DFT results

KNaPtTe$_2$ [No. 36] was studied in r²SCAN+rVV10, where its calculated lowest direct bandgap equals 1.51 eV. Within r2SCAN, Zr2BC [Cmcm] is found to have a K$_0$ of 200 GPa. Within r2SCAN, Pr$_3$Pd$_2$Ge$_3$ [No. 63] is found to have an imaginary part of the interband dielectric function averaged over 800–2500 nm of 29.6, a volume-normalized absorption cross-section of a small spherical particle in water, averaged over λ = 700–1350 nm of 6.7 μm² per μm³ and a volume-normalized absorption cross-section of a small spherical particle in water, averaged over λ = 400–700 nm of 15.5 μm² per μm³. Within strained cells' levels (r²SCAN, without spin-orbit coupling), BaCaSn [No. 62] (temperature: 300, bands: hse06, carriers: electrons, doping: 19) is found to have a deformation potential Ξ of the conduction band of 2.8 eV. Within r²SCAN+rVV10, Ag$_2$BeGeTe$_4$ [No. 82] is found to have a volume of 28.2 Å3/atom. Within r2SCAN, Sr$_3$Ga$_2$O$_6$ [No. 60] (temperature: 300) is found to have a lattice thermal conductivity along the c axis at 300 K (BTE, r2SCAN) of 1.43 W m⁻¹ K⁻¹. ordered Ga$_{1.5}$Al$_{0.5}$O$_3$ [No. 148] was studied in r2SCAN, where its magnetization M equals 0.00 Bohr magnetons per atom. Within r²SCAN+rVV10, SrY$_2$S$_4$ [No. 62] is found to have a magnetization M of 0.00 Bohr magnetons per atom. Within r2SCAN, BaMnS$_2$ [No. 62] is found to have a density of 4.19 g/cm^3, an energy above the convex hull of competing phases of -11 meV/atom and a cohesion energy of 4.61 eV atom⁻¹. Measurements on BaMnS2 (Pnma) find a density of 4.11 g/cm³ (SrZnO2 type, pycnometry). samarium scandate [No. 62] was studied in r2SCAN, where its density equals 6.37 g/cm^3 and its energy above the convex hull of competing phases equals -24 meV/atom. Within r²SCAN+rVV10, the (112) surface of In$_4$AsSe$_3$ [No. 139] is found to have a vacuum work function of 4.15 eV. Within r2SCAN, the (100) surface of rock-salt ZnO [Fm-3m] is found to have an ionisation energy of 5.23 eV. In experiments on ZnO (P63mc), the ionisation energy is 7.47 eV (valence band maximum relative to vacuum). Mg(IO3)2·H2O [P21/c] was studied in r²SCAN0, where its calculated lowest direct bandgap equals 6.43 eV, its density equals 3.98 g/cm^3 and its energy above the convex hull of competing phases equals 29 meV/atom. InV$_2$O$_5$ [No. 15] was studied in HSE06, where its calculated electronic band gap equals 1.06 eV. Within PBEsol, the (0001) surface of D019 Ti$_3$In is found to have a surface energy σ of 1.90 J/m². CaHgO$_2$ [No. 166] (compare: mixture) was studied in LDA, where its calculated E$_g$ (LDA) equals 2.36 eV.